First-principles data

[HSE06-D3(BJ)//r²SCAN+rVV10 with a ωB97M-V cluster correction] otherwise hydrogen-terminated Ge(110) surface, reaction BH3(g) → BH2* + H* (dissociative adsorption) at two bonded surface atoms (bare Ge and bare Ge), periodic surface cell, 1.36 nm² (remark: r2SCAN+rVV10 missed its lab check on barriers): activation barrier (from the start of the path) = 0.17 eV, transition-state energy (relative to the separated reactants) = -0.77 eV, reverse barrier = 0.61 eV
[PBE0-D3(BJ)] gaseous Cd(OMe)2: dipole moment = 1.08 D, HOMO energy = -7.21 eV, calculated HOMO-LUMO gap = 5.75 eV, zero-point energy = 215.0 kJ/mol, standard entropy at 298 K = 376 J/(mol K), harmonic wavenumber of the strongest infrared band = 1116 cm-1
[r²SCAN on r²SCAN+rVV10 geometries] clean Ru(0001), N atom (in C6H18N3Sn; bonded to 2 C and Sn) of reacted Sn(NMe2)4 (split into C6H18N3Sn (on Ru) and C2H6N (on Ru)), surface concentration Γ = 0.99 nm⁻² (remark: other products may be lower; the hole is probably overscreened in this small cell; a charge-transfer final state, so the main line may lie higher): Bader charge of N (with the core hole, counting its charge) = -1.18 e, adsorbate's gain of Bader electrons with the core hole (which overstates the charge transfer) = 0.75
[optB88-vdW//rev-vdW-DF2] COOH* → CO₂* + H* on the Sc/Si-terminated ScSi(010) surface (lattice constants c < a < b) (remark: the same calculation in rev-vdW-DF2 missed its lab check; the program warned about an electronic state): activation barrier from the adsorbed reactant = 0.94 eV